1. TeSe5 (100) in C2: r2SCAN+rVV10 E_surf 0.19 J m⁻²
2. Ni4Al3Ge in Im-3m, (211) surface, no spin: LDA E_surf 1.82 J m⁻²
3. Li2Hf6Os5Cu2Sb6 in C2, (310) surface: r²SCAN (remark: may be polar) E_surf 1.55 J m⁻²
4. scandium pyrosilicate (010) in P-1: r²SCAN E_surf 0.91 J m⁻²
5. Zn3WN4 (230) in Pmn2_1: r²SCAN E_surf 1.07 J m⁻²
6. Ba2YF7 in C2/c, (10-1) surface: r²SCAN E_surf 0.47 J m⁻²
7. SrNb4O8 (0001) in P6_3/mmc: r²SCAN E_surf 0.75 J m⁻²
8. KZnBe3AsTe3 (0001) in P3m1: r²SCAN (remark: may be polar) E_surf 0.50 J m⁻²